DFT results

At the DFT (r2SCAN) level, Al on Ga's site with added H near the interface of amorphous Al2O3 on β-Ga2O3(-201) (0.5 Å into β-Ga₂O₃ from interface 1) (remark: one site in one model; this method missed its lab check) shows a O-H bond length (charge state +1) of 0.976 Å, a harmonic O-H stretch wavenumber (charge state +1) of 3557 cm-1, an anharmonic O-H stretch wavenumber (charge state +1) of 3346 cm-1, a harmonic O-D stretch wavenumber (charge state +1) of 2589 cm-1 and an anharmonic O-D stretch wavenumber (charge state +1) of 2478 cm-1. At the DFT (r2SCAN) level, an O vacancy with added H and F near the interface of Al2O3 on GaN(0001) (0.8 Å inside the a-Al₂O₃ layer, measured from interface 1 with the Ga-face (0001) of GaN) (remark: one site in one model; this method missed its lab check) shows a O-H bond length (charge state +2) of 0.978 Å, a harmonic O-H stretch wavenumber (charge state +2) of 3518 cm-1, an anharmonic O-H stretch wavenumber (charge state +2) of 3295 cm-1, a harmonic O-D stretch wavenumber (charge state +2) of 2561 cm-1 and an anharmonic O-D stretch wavenumber (charge state +2) of 2443 cm-1. According to DFT (r2SCAN), an O vacancy with added NH near the a-HfO₂/a-InGaZn₄O₇ interface (0.2 Å into the a-HfO₂ from interface 1) (remark: one site in one model; the passivant doesn't stay bonded at the defect; the defect moves or rebonds away from this site; this method missed its lab check) has a O-H bond length (charge state +4) of 0.975 Å, a harmonic O-H stretch wavenumber (charge state +4) of 3459 cm-1, an anharmonic O-H stretch wavenumber (charge state +4) of 3165 cm-1, a harmonic O-D stretch wavenumber (charge state +4) of 2518 cm-1 and an anharmonic O-D stretch wavenumber (charge state +4) of 2363 cm-1. According to DFT (r2SCAN), oxygen vacancy with incorporated hydrogen near the interface between amorphous HfO₂ and the amorphous Al₂O₃ beneath it (5.0 Å into the a-Al₂O₃ from interface 1) (remark: one site in one model; the passivant doesn't stay bonded at the defect; its depth differs with its charge; this method missed its lab check) has a O-H bond length (charge state +3) of 0.974 Å, a harmonic O-H stretch wavenumber (charge state +3) of 3596 cm-1, an anharmonic O-H stretch wavenumber (charge state +3) of 3394 cm-1, a harmonic O-D stretch wavenumber (charge state +3) of 2618 cm-1 and an anharmonic O-D stretch wavenumber (charge state +3) of 2511 cm-1.